Task: estimate the r2SCAN+rVV10 on rescaled rev-vdW-DF2 geometries result for substitutional Mo replacing one N atom in the outermost plane of the N-terminated ε-TaN(10-11) surface (molybdenum relaxes away from the ideal site) (remark: the same calculation in rev-vdW-DF2 missed its lab check on pure metals; reference state: metastable, as a structure with a displaced host atom lies over 1 eV lower).
Answer: segregation energy relative to the equivalent site 4.8 Å below the surface (negative if this site is favored) -5.40 eV

Task: estimate the rev-vdW-DF2 result for the ScSi(010) slab with one Zr atom substituted at the Si site 2.1 Å below its Sc-terminated surface (lattice parameters c < a < b, Zr relaxed off-site) (remark: this method missed its lab check on pure metals; a host atom moved far off its site; reference state: run without spin, though it may be magnetic).
Answer: segregation energy relative to the equivalent site 5.4 Å below the surface (negative if this site is favored) -0.65 eV

Task: estimate the RPBE on r2SCAN geometries result for substitutional Mn solute on the W site at a coherent (112) twin boundary in tungsten (Im-3m, no. 229) (remark: not checked against measurements).
Answer: E_seg at the site nearest the fault plane, negative for binding -0.018 eV and segregation energy at the lowest-energy site near the fault (negative = bound) -0.233 eV

Q: What does PBEsol on rescaled r2SCAN geometries (VASP) give for interstitial Li atom at an intrinsic stacking fault (ISF) on (111) in gallium(III) phosphide (F-43m, no. 216) (net charge +1 e) (remark: not checked against measurements; uncertain by about 0.005 eV from the potential step across the fault)?
A: The minimum segregation energy over sites in the planar fault, for the side of the polar fault on which the defect has the lower energy, negative if bound to the fault is -0.027 eV and the segregation energy (on the site near the fault that is lowest in r2SCAN, but not in this method, negative if bound, from the side of the polar fault on which the guest's energy is lower) is -0.011 eV.

Task: estimate the PBEsol on r2SCAN geometries result for Ag-site Nb at the (111) ISF in elemental silver (Fm-3m, no. 225) (remark: not checked against measurements; this method finds another magnetic state).
Answer: E_seg at the site nearest the fault plane, negative for binding 0.073 eV and segregation energy at the lowest-energy site near the fault (negative = bound) 0.005 eV

Q: What does r2SCAN (VASP) give for O_Si at the (0001) double Shockley stacking fault (2SSF) of type (6,2) in silicon carbide (P6₃mc, no. 186) (4H, Zhdanov sequence towards the Si face, q = 0) (remark: not checked against measurements)?
A: The segregation energy at the site closest to the fault plane (relative to the bulk hexagonal site, negative if bound) is 0.002 eV and the E_seg (lowest-energy site near the SF vs. bulk h site, negative = bound) is 0.001 eV.

Task: estimate the rev-vdW-DF2 result for Br_Ti in TiSi₂(131) (C54 phase, Si/Ti termination, site depth 2.8 Å) (c > b > a cell setting, Br does not stay on the site when relaxed) (remark: this method missed its lab check on pure metals; a host atom moved far off its site; metastable, as a structure with a displaced host atom lies over 1 eV lower; reference state: a host atom moved far off its site; reference state: metastable, as a structure with a displaced host atom lies lower).
Answer: segregation energy relative to the equivalent site 4.6 Å below the surface (negative if this site is favored) -0.30 eV

Task: estimate the PBEsol on r2SCAN geometries result for Nb substituting for Al at the (111) superlattice intrinsic stacking fault (SISF) in scandium trialuminide (Pm-3m, no. 221) (displacement vector 1/3[-1-12]) (remark: not checked against measurements).
Answer: segregation energy to the near-fault site favored by r2SCAN, though not by this method, with negative values indicating binding -0.165 eV

Q: What does RPBE on r2SCAN geometries give for Pt-site Re at the energy barrier top for 1/6[11-2] shear on (111) in platinum (Fm-3m, no. 225) (remark: not checked against measurements; the reference site may not be converged)?
A: The E_seg at the site nearest the fault plane, negative for binding is -0.011 eV and the segregation energy at the lowest-energy site near the fault (negative = bound) is -0.039 eV.

Q: What does RPBE on rescaled rev-vdW-DF2 geometries give for the Al-terminated NiAl(100) slab with one W atom substituted for Al in its uppermost atomic plane (remark: the same calculation in rev-vdW-DF2 missed its lab check on pure metals)?
A: The segregation energy relative to the equivalent site 5.7 Å below the surface (negative if this site is favored) is 0.17 eV.